DFT results

crystal	space group	theory	theoretical lowest direct bandgap [eV]
Cs$_2$BaClI$_3$	Immm	r²SCAN	4.365